Simulation summary

Task: estimate the MACE-MPA-0 (machine-learned potential) result for Vac_Nb^{0} in ZrNb2TaSi8 [C222, no. 21] (36-atom supercell, referenced to the pure elements).
Answer: energy of formation 3.66 eV

Task: estimate the DFT-HSE06 result for a sheet of In3Ga3Se2STe3 (remark: doubtful: it includes the strain energy of another functional's geometry).
Answer: mixing enthalpy ΔH_mix with respect to InGaSeTe and InGaSTe in the same 2D structure -2.021 meV per atom

Task: estimate the DFT-PBEsol result for a two-dimensional crystal of In6Te3SeS2.
Answer: ΔE_f -0.38 eV atom⁻¹

Task: estimate the DFT (LDA) result for Cd2SiGeAs4 [I-4].
Answer: calculated band-gap energy 0.22 eV

Q: What does AM05 give for ZnSiO3(100) [C2/m, no. 12] (d_slab = 17.8 Å) (remark: doubtful: it includes the strain energy of another functional's geometry)?
A: The specific surface energy is 1.85 J m⁻².

Task: estimate the DFT-PBEsol result for Hf4AuZn(100) [C2/m, no. 12] (d_slab = 11.4 Å).
Answer: average nearest-neighbor distance 2.856 Å, distance between the top and bottom atomic planes of the slab 9.161 Å and minimum atomic pair distance r_min 2.804 Å

Q: What does DFT-r2SCAN give for rhombohedral Bi (remark: doubtful)?
A: The DOS within ~0.2 eV of E_F is 0.050 states/eV per atom.

Task: estimate the GFN1-xTB (tight binding) result for Cu4ICl3 [P-43m, no. 215].
Answer: B_0 57 GPa

Q: What does DFT-r2SCAN give for Sb_Sn in ZrNi4Sn [F-43m, no. 216] (1/4 substitution)?
A: The DOS within ~0.4 eV of E_F is 0.774 states/eV per atom, the spin polarisation in the vicinity of the Fermi level is -10.14 %, the total spin magnetic moment of the cell is 4.193 Bohr magnetons and the maximum local spin moment is 0.299 Bohr magnetons.

Q: What does DFT-PBE give for Zn_Cu in AgCuS [Cmcm, no. 63] (1/8 substitution)?
A: The substitution energy is 0.41 eV.

Task: estimate the AM05 result for Pd4SiGe3 [Pm, no. 6].
Answer: calculated band-gap energy 0.00 eV

Task: estimate the DFT (LDA) result for a sheet of InGaSSe [R3m] (1 layer) (remark: doubtful).
Answer: electron affinity χ 4.11 eV

Task: estimate the DFT-PBE result for γ-TeO2(010) [P212121, no. 19] (d_slab = 7.7 Å).
Answer: electron affinity χ 2.82 eV

Q: What does DFT-PBE give for WC-type TaC?
A: The ΔE_f is -0.23 eV atom⁻¹.
In experiments on TaC (Fm-3m), the formation enthalpy is -142.7 kJ/mol (298.15 K).

Task: estimate the PBE0@PBE result for the (001) surface of AlN [Fm-3m] (4.0 Å film).
Answer: ionization potential 6.16 eV
In experiments on AlN (P63mc), the ionisation energy is 9.5 eV (air-exposed epitaxial film, unchanged after sputter and anneal, synchrotron ARUPS).

Q: What does DFT-PBE give for a neutral Li-on-Sn antisite (next to 13 Li and 1 Sn) in Li7Sn2 [Cmmm] (36-atom cell)?
A: The DOS within ~0.4 eV of E_F is 0.229 states/eV per atom.

Q: What does PBE+D3 give for Al4P3As(11-20) [R3m, no. 160] (d_slab = 9.8 Å)?
A: The calculated minimum vertical band gap is 1.162 eV.

Q: What does PBE+D3 give for S_Cl in B1 LiCl (1/27 substitution) (remark: doubtful: it includes the strain energy of another functional's geometry)?
A: The substitution energy is 3.51 eV.

Q: What does DFT-PBE give for Si2ZrTiO8 [Pmm2]?
A: The density is 2.810 g cm⁻³, the average nearest-neighbor distance is 1.743 Å, the unit-cell parameter a is 3.763 Å, the b is 5.860 Å, the cell length c is 8.663 Å and the mean interatomic distance between silicon and its 5 nearest neighbouring atoms is 1.759 Å.

Q: What does DFT-PBE give for Ti2Al3Si [Pm, no. 6] (remark: doubtful: it includes the strain energy of another functional's geometry)?
A: The formation energy referenced to the Cmcm phases of TiSi2 and TiAl2 is 20.78 meV per atom.

Q: What does DFT-r2SCAN give for Ta2ZrPtSe8 [C2, no. 5] (remark: doubtful: it includes the strain energy of another functional's geometry)?
A: The formation energy referenced to the C2/c phases of TaPtSe4 and TaZrSe4 is 40.92 meV per atom.

Q: What does DFT-PBEsol give for a neutral Ge interstitial in orthorhombic MgGeN2 [Pna21] (32-atom cell, from the pure elements)?
A: The energy of formation is 6.75 eV.

Task: estimate the DFT-PBEsol result for the (100) surface of TaVO4 [Cmmm] (6.6 Å film).
Answer: average nearest-neighbor distance 1.877 Å, distance between the top and bottom atomic planes of the slab 6.030 Å and minimum atomic pair distance r_min 1.776 Å

Q: What does DFT-PBEsol give for Vac_Si^{0} (next to 1 Co, 3 Ni and 6 Si) in TiCoNiSi6 [P3m1, no. 156] (36 atoms per supercell)?
A: The DOS within ~0.4 eV of E_F is 0.367 states/eV per atom.